| Compound | System | Method | Result |
|---|---|---|---|
| second intermediate in the aqueous cleavage of the Si-Si bond of Si(OH)3-SiH2PH2 (a cluster model of phosphorus-doped silicon) by HF | 3 further explicit waters, etchant at 1 mol/L, associative path; at this point: with the bond broken and a new group on the center | B3LYP-D4/C-PCM | Si-Si distance (bond to the leaving group) 4.116 Å; Si-F distance (new bond) 1.609 Å; angle between the new bond and the bond to the leaving group 152 degrees |
| earliest first-order saddle point in the aqueous HF2⁻ cleavage of the Si-Si linkage of SiF3-SiH2F, a cluster representing silicon | 3 further explicit waters, etchant at 1 mol/L, associative path; at this point: Si-O forms and H transfer | B3LYP-D4/C-PCM | Si-Si distance (bond to the leaving group) 2.327 Å; magnitude of the imaginary frequency 136 cm-1; Si-O distance (forming bond) 2.181 Å; angle between the forming bond and the bond to the leaving group 81 degrees |
| second intermediate in the aqueous cleavage of the Si-Si bond of Si(OH)F-Si on an edge of a ten-atom cage cut from silicon and capped with H, as on a (100) face (a cluster model of silicon) by water (helped by H3PO4) | 3 further explicit waters, etchant at 1 mol/L, associative path; at this point: with the bond broken and a new group on the center | B3LYP-D4/C-PCM | Si-Si distance (bond to the leaving group) 4.316 Å |